| crystal | system | functional | remark | effective vibrational energy ħΩ of the charge -1 state along the -1/-2 configuration coordinate [meV] | Huang-Rhys parameter for charge state -2, from the relaxed geometry of charge state -1 | effective vibrational energy ħΩ of the charge -2 state along the -1/-2 configuration coordinate [meV] |
|---|---|---|---|---|---|---|
| m-hafnium dioxide | point defect Na_Hf, net spin moment: 0 μB for charge -1, 1 μB for charge -2 | HSE06 hybrid DFT | one charge is never the lowest (negative U); one vibration describes it poorly; such values missed their lab check | 61 | 84 | 53 |